Al₅PSb₄ (#82)
functional: DFT-HSE06
calculated largest gap near EF: 1.830 eV
calculated gap between the highest occupied and lowest unoccupied levels: 1.830 eV

Ta₂MoMnRu₂ (#107)
functional: DFT-HSE06
remark: doubtful: it includes the strain energy of another functional's geometry
formation energy referenced to the P4/mmm phases of Ta₃MnRu₂ and Mo₃MnRu₂: 103.2 meV/atom

BaCo₂Ge₂ (100) surface (#139), d_slab = 4.0 Å
functional: PBEsol+SOC
remark: doubtful
surface energy: 1.32 J m-2

Sr₂CrTaO₆ (#87), Na-for-Sr substitution, sublattice concentration 1/8
functional: DFT-HSE06
remark: not the ground state
calculated largest gap near EF: 3.396 eV
calculated gap between the highest occupied and lowest unoccupied levels: 0.000 eV
cell spin magnetic moment: 11 μ_B
largest atomic spin magnetic moment: 2.410 μ_B

Ge₇Si₅ (#6), neutral Ge vacancy defect (site 5 of 7), germanium-rich, 24 atoms/cell
functional: DFT-HSE06
remark: doubtful: it includes the strain energy of another functional's geometry
defect formation energy: 3.50 eV

chromium diphosphide (#12)
functional: DFT-PBEsol
mean atomic volume: 12.2 Å^3/atom

In₅GaP₂Sb₄ (#1), Cd-for-In substitution (site 3 of 5), sublattice concentration 1/10
functional: r2SCAN-L
density of electronic states g(E) within roughly 0.4 eV on either side of the Fermi level: 0.193 states/eV per atom

Ti5Ru3 (P4/mmm)
functional: DFT-r2SCAN
E_f: -0.65 eV/atom

TaMo₁₀ (110) surface (#12), d_slab = 12.4 Å
functional: DFT-r2SCAN
mean NN distance: 2.617 Å
height difference between the highest and lowest nuclei in the film: 11.58 Å
smallest interatomic separation: 2.479 Å

HgAsP (11-20) surface (#160), d_slab = 7.0 Å
functional: DFT-HSE06
calculated smallest direct gap: 0.683 eV

IrRh (#166), Co-for-Ir substitution, sublattice concentration 1/16
functional: DFT-PBEsol
density of electronic states g(E) within roughly 0.4 eV on either side of the Fermi level: 1.149 states/eV per atom
DOS spin polarization near EF: -1.69 %
largest atomic spin magnetic moment: 1.495 μ_B

Ca₆Pd₅Ag (#65)
functional: SevenNet-0 (machine-learned potential)
remark: without LO-TO splitting
highest phonon wavenumber at q = 0 (without LO–TO splitting): 204 cm^-1

TiCo₂Al₂ (11-20) surface (#160), d_slab = 8.2 Å
functional: mBEEF
calculated VBM–CBM gap: 0.00 eV

MgZn₂Se₂Te (#36)
functional: MACE-MPA-0 (machine-learned potential)
E_f: -0.81 eV/atom

scheelite-type LuVO4 (I41/a), Ge substituting for V, 1 in 4
functional: r2SCAN+D3(BJ)
cell spin magnetic moment: 1 μ_B
largest atomic spin magnetic moment: 0.126 μ_B

In₈Si₃GeO₄ (#5)
functional: DFT-PBEsol
mean atomic volume: 21.2 Å^3/atom

Ga2Al2TeSeS2 (Pm)
functional: HSE06+D3
calculated VBM–CBM gap: 1.90 eV

wurtzite CdS (P63mc), Ir substituting for Cd, 1 in 18
functional: r2SCAN+D3(BJ)
substitution energy E_sub: 3.53 eV

GaAlBN₃ (#36), neutral interstitial B, supercell of 24 atoms
functional: DFT-HSE06
calculated gap between the highest occupied and lowest unoccupied levels: 1.738 eV
cell spin magnetic moment: 1 μ_B
largest atomic spin magnetic moment: 0.252 μ_B

Ag₄SnSe₅, (001) slab, t ≈ 8 Å, outermost Sn atoms replaced with Zr
functional: DFT (LDA)
WF: 5.43 eV

wolframite-type ScNbO4 (P2/c), V substituting for Sc, 1 in 4
functional: r2SCAN+D3(BJ)
cell spin magnetic moment: 2 μ_B
largest atomic spin magnetic moment: 1.607 μ_B

Rb₂PdSSe (#44), neutral Pd vacancy defect, 35 atoms per supercell, pure elements as reference
functional: DFT-r2SCAN
defect formation energy: 2.63 eV

ScInTe₂ (#160)
functional: DFT-PBEsol
calculated VBM–CBM gap: 0.00 eV

anticotunnite lithia (010) surface, d_slab = 9.3 Å
functional: DFT-r2SCAN
surface energy: 0.93 J m-2